Computed values

| compound | space group | theory | real part of the dielectric function at 633 nm | imaginary part of the dielectric function at 633 nm |
|---|---|---|---|---|
| Ga₆PdCa₂ | P3̄m1, no. 164 | DFT-r2SCAN | -14 | 19 |
| La2NiGe3 | P6/mmm | DFT-r2SCAN | 5.8 | 20 |
| InBa₂ | I4/mmm, no. 139 | DFT-r2SCAN | -3.2 | 9.8 |
| In₃AuPt₁₂ | P4/mmm, no. 123 | DFT-r2SCAN | -10 | 29 |